Simulation summary

Within optB88-vdW, intermetallic Nb$_3$Ru$_4$Ir [I4/mmm] is found to have an energy of formation of -0.16 eV per atom.